monoclinic Zn4AsPN6 [Cm] | DFT-r2SCAN | calculated energy gap: 2.46 eV
hexagonal W3Te4 [P6_3/m], -1.5% uniaxial strain along [1-100] | DFT-r2SCAN | density of states within about 0.4 eV of the Fermi energy: 0.558 states/eV per atom | strain-induced change in total energy: 1.357 meV per atom | applied uniaxial stress (σ > 0 for tension): -1.251 GPa
Cd3STe2 [Imm2], -3% biaxial strain in the (001) plane | PBEsol+D4+SOC | strain-induced change in total energy: 7.452 meV per atom | average in-plane stress (tensile positive): -1.361 GPa
rhombohedral Ga3AlP2Sb2 [R3m], -1.2% uniaxial strain along [11-20] | PET-OMAD-S (machine-learned potential) | V/N: 24.1 Å³/atom
cubic Zn2Si [Fm-3m], +2% biaxial strain in the (001) plane, other dimensions held | HSE12s (remark: without LO-TO splitting) | maximum zone-center phonon frequency (no LO-TO splitting): 208 1/cm
Hf3SnSe5Te3 [P3m1] | rev-vdW-DF2 (remark: doubtful: it includes the strain energy of another functional's geometry) | formation energy from the elements: -0.94 eV/atom
trigonal Li2SrPbP2 [P-3m1] | DFT-HSE06 | strong-absorption onset (α = 10 μm⁻¹): 1.839 eV | R at 589 nm: 46.94 % | real part of the complex refractive index at 589 nm: 5.053 | k (589 nm): 1.205 | real part of the complex refractive index at 193 nm: 1.306 | k (193 nm): 1.729
cubic ZrMoZn4 [F-43m] | DFT-PBEsol | polarization-averaged intraband plasma energy: 2.285 eV | orientationally averaged ρλ figure of merit: 28.94 10⁻¹⁶ Ω m² | Voigt-Reuss-Hill Poisson ratio ν_VRH: 0.256 | polycrystalline longitudinal sound velocity: 5.634 km s⁻¹ | shear sound speed (polycrystalline): 3.228 km s⁻¹ | elastic Debye temperature θ_D: 436.4 K
monoclinic B5N2PAs2 [Cm] | DFT (LDA) (remark: doubtful: it includes the strain energy of another functional's geometry) | formation energy from the elements: -0.19 eV/atom
SrHfPdAs2 [I-4m2] | DFT-r2SCAN | formation energy from the elements: -1.10 eV/atom
rhombohedral NaLiSn2F6 [R3] | PET-MAD-S 1.6 (machine-learned potential) | stiffness matrix element C44: 7.16 GPa | Voigt-Reuss-Hill Poisson ratio ν_VRH: 0.310 | polycrystalline longitudinal sound velocity: 2.767 km s⁻¹ | shear sound speed (polycrystalline): 1.453 km s⁻¹ | elastic Debye temperature θ_D: 194.5 K
monoclinic ZnSeF [C2], +2.4% biaxial strain in the (001) plane, other dimensions held | DD-RSH-CAM | calculated smallest valence-to-conduction band gap at the same k-point: 4.063 eV
NbS2H [R3m] | SOGGA (remark: doubtful: it includes the strain energy of another functional's geometry) | formation energy from the elements: -0.96 eV/atom
monoclinic InGa3N4 [Pm] | DFT (LDA) (remark: doubtful: it includes the strain energy of another functional's geometry) | formation energy from the elements: -0.61 eV/atom
tetragonal CaLiSb [I4/mmm] | r2SCAN+SOC | density of states within about 0.2 eV of the Fermi energy: 0.140 states/eV per atom
orthorhombic AlPt2In [Pmm2] | BEEF-vdW | V/N: 19.3 Å³/atom